AlN, Ni substituting for Al, charge +1, spin 1, about C3v symmetry, nucleus: Al with 4 N at 1.89 Å, 5.03 Å from the atom with the most spin by DD-PBE0 on HSE06 geometries (remark: may be spin-contaminated) -> quadrupole coupling constant C_Q(²⁷Al) 0.48 MHz, integrated spin magnetization in the atom's Voronoi volume 0.002 electrons